trigonal Rb3Mn2InCl9 in P-3m1, trigonal by HSE06 => theoretical lowest direct bandgap 0.80 eV
trigonal CsPbMn2Cl8 in P-3, trigonal by HSE06 => theoretical lowest direct bandgap 0.75 eV, theoretical fundamental gap including spin–orbit effects 0.68 eV
orthorhombic C6H5N3O2 in P2_12_12_1, orthorhombic by HSE06 => theoretical lowest direct bandgap 2.84 eV, theoretical fundamental gap including spin–orbit effects 2.61 eV
orthorhombic Rb2SnI3Br in Immm, orthorhombic by HSE06 => theoretical lowest direct bandgap 1.21 eV, theoretical fundamental gap including spin–orbit effects 1.05 eV, theoretical Eg^dir (with SOC) 1.05 eV
orthorhombic CsGdBeS3 in Cmcm, orthorhombic by HSE06 => theoretical lowest direct bandgap 3.59 eV
monoclinic CaMnF5 in P2_1/c, monoclinic by HSE06 => theoretical lowest direct bandgap 3.96 eV
orthorhombic Cs2MnSnS4 in Fddd, orthorhombic by HSE06 => theoretical lowest direct bandgap 3.16 eV, theoretical fundamental gap including spin–orbit effects 3.16 eV
NaAlB14 in Imma by HSE06 => theoretical lowest direct bandgap 2.80 eV, theoretical fundamental gap including spin–orbit effects 2.28 eV
orthorhombic BaTiOF4 in Pbcm, orthorhombic by HSE06 => theoretical lowest direct bandgap 5.19 eV, theoretical fundamental gap including spin–orbit effects 5.19 eV
tetragonal K2PdF5 in P4/mmm, tetragonal by HSE06 => theoretical lowest direct bandgap 2.82 eV
Ag3I2F in Cmcm by HSE06 => theoretical lowest direct bandgap 3.17 eV, theoretical fundamental gap including spin–orbit effects 2.58 eV, theoretical Eg^dir (with SOC) 3.03 eV
triclinic C9H14Br2O2 in P-1, triclinic by r²SCAN+rVV10 => theoretical lowest direct bandgap 4.86 eV
rhombohedral gadolinium(III) iodide (GdI3) in R-3, rhombohedral by HSE06 => theoretical lowest direct bandgap 3.92 eV, theoretical fundamental gap including spin–orbit effects 3.17 eV
cubic Ba6ZrS8 in Fm-3m, cubic by HSE06 => theoretical lowest direct bandgap 3.16 eV, theoretical fundamental gap including spin–orbit effects 3.12 eV
monoclinic Na2NiGaO4 in P2/m, monoclinic by HSE06 => theoretical lowest direct bandgap 2.15 eV
monoclinic MgCoGe2O6 in P2_1/c, monoclinic by HSE06 => theoretical lowest direct bandgap 3.35 eV
monoclinic NaAgZn2Br6 in C2/c, monoclinic by HSE06 => theoretical lowest direct bandgap 3.58 eV, theoretical fundamental gap including spin–orbit effects 3.46 eV
cubic Na3AgBr4 in Pm-3m, cubic by HSE06 => theoretical lowest direct bandgap 4.08 eV, theoretical fundamental gap including spin–orbit effects 2.66 eV
monoclinic Ba2Ti3Ir4O18 in P2_1/c, monoclinic by HSE06 => theoretical lowest direct bandgap 1.50 eV
monoclinic TlNiS in P2_1/c, monoclinic by HSE06 => theoretical lowest direct bandgap 0.62 eV, theoretical fundamental gap including spin–orbit effects 0.29 eV, theoretical Eg^dir (with SOC) 0.56 eV
monoclinic BaErAgS3 in C2/m, monoclinic by HSE06 (remark: 4f levels left out) => theoretical lowest direct bandgap 1.91 eV
monoclinic Pu2Cl2F3 in C2/m, monoclinic by HSE06 => theoretical lowest direct bandgap 1.63 eV
GaSiPS in P3m1 by HSE06 => theoretical lowest direct bandgap 2.74 eV, theoretical fundamental gap including spin–orbit effects 1.71 eV
monoclinic C16H12F4N2 in P2_1/c, monoclinic by r²SCAN+rVV10 => theoretical lowest direct bandgap 3.43 eV
trigonal CsCaErCl6 in P312, trigonal by HSE06 (remark: 4f levels left out) => theoretical lowest direct bandgap 7.16 eV
LiHgNpO5 in C2/c by r²SCAN => theoretical lowest direct bandgap 1.22 eV, theoretical fundamental gap including spin–orbit effects 0.83 eV
CsRb2CdCl5 in I4/mcm by HSE06 => theoretical lowest direct bandgap 4.88 eV, theoretical fundamental gap including spin–orbit effects 4.83 eV
Eu2IrH5 in I4mm by HSE06 => theoretical lowest direct bandgap 1.03 eV
cubic BaLaMgNbO6 in F-43m, cubic by HSE06 => theoretical lowest direct bandgap 4.77 eV, theoretical fundamental gap including spin–orbit effects 4.76 eV
Rb2KAgO2 in Pnnm by HSE06 => theoretical lowest direct bandgap 3.11 eV, theoretical fundamental gap including spin–orbit effects 2.98 eV
tetragonal MgCdGa4S8 in P-4, tetragonal by HSE06 => theoretical lowest direct bandgap 3.55 eV, theoretical fundamental gap including spin–orbit effects 3.54 eV
cubic indium(III) nitride (InN) in F-43m, cubic by HSE06 => theoretical lowest direct bandgap 0.47 eV, theoretical fundamental gap including spin–orbit effects 0.46 eV, theoretical Eg^dir (with SOC) 0.46 eV [observed: band gap = 0.61 eV (zincblende, direct)]